First-principles data

Experimentally, unstrained MgSiO3 (enstatite, Pbca) has a band gap of 8.8 eV (300 K, normal-incidence specular reflectance). We ran PBE0@PBE on LiNbO3-type magnesium metasilicate (-2.4% equibiaxial strain in (0001)) and found that its calculated direct gap E$_{g}$,dir is 8.264 eV.

When HfO$_{8}$Si$_{3}$ in C2, monoclinic is calculated with r2SCAN+rVV10, the calculated direct gap E$_{g}$,dir is 5.601 eV.